Rb3NaAu2Sb2 in #6
functional: DFT-HSE06
theoretical smallest valence-to-conduction band gap at the same k-point: 1.398 eV
harmonic mean of the directional hole effective masses: 1.282 m_0